DFT results

r2SCAN+rVV10 on rescaled r2SCAN geometries gives the B interstitial in cubic OsAl (space group Pm3̄m, #221) (B₂H₆ and H₂ partial pressures of 1 bar each, compound formation neglected) (remark: not checked against measurements) a log10 of the solubility in B atoms per host atom (100 °C) of -7.0.
DFT-r2SCAN gives the B interstitial in hexagonal Ti (space group P6₃/mmc, #194) (B₂H₆ and H₂ partial pressures of 1 bar each, compound formation neglected) (remark: this method missed its lab check on heats of solution; beyond the dilute limit, so only a formal value) a log10 of the solubility in B atoms per host atom (100 °C) of 11.7, a log10 of the solubility in B atoms per host atom (400 °C) of 8.8 and a log10 of the solubility in B atoms per host atom (800 °C) of 7.6.
r2SCAN+rVV10 on rescaled r2SCAN geometries predicts that the B interstitial in cubic Al₃Sc (space group Pm3̄m, #221) (B₂H₆ and H₂ partial pressures of 1 bar each, compound formation neglected) (remark: not checked against measurements; beyond the dilute limit, so only a formal value) has a log10 of the solubility in B atoms per host atom (800 °C) of -1.6.
r2SCAN+rVV10 on rescaled r2SCAN geometries gives the B interstitial in cubic Ir (space group Fm3̄m, #225) (B₂H₆ and H₂ partial pressures of 1 bar each, compound formation neglected) (remark: the same calculation in r2SCAN missed its lab check on heats of solution) a log10 of the solubility in B atoms per host atom (100 °C) of -6.4.
PBEsol on rescaled r2SCAN geometries gives one boron atom captured by a single vacancy in hexagonal Ru (space group P6₃/mmc, #194) (equilibrium vacancies, 1 bar B₂H₆ + 1 bar H₂, compound formation excluded) (remark: not checked against measurements) a log10 of the solubility in B atoms per host atom (100 °C) of -17.9 and a log10 of the solubility in B atoms per host atom (400 °C) of -6.9.